DFT results

[SevenNet-l3i5 (machine-learned potential)] YSc3Pd8Cu4 (#71): atomic volume = 16.1 Å3/atom
[r²SCAN+rVV10+SOC] SrCuBi (#187) (remark: doubtful: it includes the strain energy of another functional's geometry): formation energy = -0.58 eV atom⁻¹